DFT results

Task: estimate the DFT (LDA) result for Li2HAsS4 (space group P1) (remark: doubtful: it includes the strain energy of another functional's geometry).
Answer: E_form -0.62 eV/atom

Q: What does PET-MAD-S 1.6 (machine-learned potential) give for tetragonal Ga₂TiCd (space group P4/mmm)?
A: The E_form is -0.24 eV/atom.

Q: What does r2SCAN+rVV10 give for hexagonal PtSr₃ (space group P6₃22)?
A: The E_form is -0.53 eV/atom.

Q: What does MACE-MPA-0 (machine-learned potential) give for tetragonal Ir₈Hf (space group I4/mmm)?
A: The E_form is -0.27 eV/atom.